Task: estimate the DFT (LDA) result for Ni6GaSi (space group #123) (ε_[110] = +1%, uniaxial).
Answer: mean atomic volume 10.4 Å^3/atom